Simulation summary

[r2SCAN] wurtzite AlP (space group P63mc), -3.6% biaxial strain in the (11-20) plane, other dimensions held: electron effective mass = 0.32 electron masses